DFT results

In the lab, InP (F-43m) shows a band gap of 1.34 eV (zincblende, 300 K, direct) and a density of 4.81 g/cm³ (cubic, 300 K). Calculations on indium phosphide (InP) with r2SCANh yield a calculated minimum direct energy gap of 1.52 eV and a crystallographic density D$_x$ of 4.73 g cm⁻³.

Calculations on Ti$_2$VO$_6$ (Pmn2$_1$) with r2SCAN+U yield a max. atomic moment of 0.75 μB, a magnetization of 0.00 T and an energy advantage of parallel spin alignment over the best alternative arrangement of -1 meV per magnetic atom.

With r2SCANh, we obtain for Zn$_2$SnGeN$_4$ (Pc) a static relative permittivity of 10.5.

Calculations on Cs$_2$Er$_2$W$_2$SiO$_{12}$ (P2$_1$2$_1$2$_1$) with PBE0 yield a crystallographic density D$_x$ of 5.59 g cm⁻³ and an energy relative to competing phases of 35 meV/atom.

With r2SCAN's bands fitted to HSE06's (with spin-orbit coupling), we obtain for zinc-blende ZnPo a band gap (+) or band overlap (−) of the band structure used, in HSE06 with SOC of 0.00 eV.

With r2SCAN+rVV10, we obtain for Er$_5$Ga$_3$ (P6$_3$/mcm) a crystallographic density D$_x$ of 8.75 g cm⁻³, an energy relative to competing phases of 36 meV/atom and a DOS at the Fermi level of 0.92 per eV per atom.

With derived from perturbation theory for the dielectric response (r2SCAN), we obtain for SbS$_2$ (C2/m) a largest principal refractive index of 3.60 and a mean Born effective charge Z* of antimony of 4.52 e.

Calculations on FeAsSe (P2$_1$/c) with r2SCAN+rVV10 yield a magnetic moment per atom of 0.00 μ_B/atom.

Calculations on the (021) face of Ti$_5$Si$_4$ (Pnma) with r2SCAN yield a surface energy per unit area of 2.11 J m-2.

As measured, Bi2O3 (α) has a band gap of 2.85 eV (indirect). As measured, Bi2O3 (α, P21/c) has a density of 9.4 g/cm³ (X-ray density). As measured, Bi2O3 (β, tetragonal, P-421c) has a band gap of 2.58 eV. Calculations on HP-bismuth(III) oxide with r2SCANh yield a calculated minimum direct energy gap of 2.76 eV, a bandgap calculated with spin–orbit coupling (SOC) of 2.63 eV, a crystallographic density D$_x$ of 9.68 g cm⁻³ and an energy relative to competing phases of 40 meV/atom.

With HSE06+D3, we obtain for SrTiSiO$_5$ (C2/c) a magnetic moment per atom of 0.00 μ_B/atom.

With rev-vdW-DF2, we obtain for MgSn$_2$F$_6$ (Pmn2$_1$) a calculated VBM–CBM gap of 4.25 eV.

With r2SCAN+rVV10, we obtain for ZnInGa3ON4 (R3m) a magnetic moment per atom of 0.00 μ_B/atom.

With r2SCAN, we obtain for BeZn$_2$GeP$_2$Se$_2$ (P$\bar{4}$m2) a ΔE$_f$ of -0.56 eV/atom.

Calculations on ZrGa2 (Cmmm) with r2SCAN yield a resistivity ρ at 300 K of 20.5 μΩ·cm.

With r2SCAN, we obtain for half-Heusler TiFeSb a max. atomic moment of 2.04 μB, a magnetization of 0.21 T and an absolute spin polarisation at the Fermi level of 84 %.